Simulation summary

1. RbTcH2Cl8 (P-1): r2SCAN+rVV10 volume magnetization μ0M 0.078 T, P(EF) 100 %